DFT (r2SCAN) predicts that IrO2 in P42/mnm (rutile-type structure, in shear on (010) along [001], other stresses relaxed) (remark: run without spin, though a magnetic state lies lower at the highest stress) has a distance between the Ir-O neighbours that the load stretches most (at 38.5% shear strain) of 2.159 Å and a distance between the Ir-O neighbours that the load stretches most (at 42% shear strain) of 2.186 Å.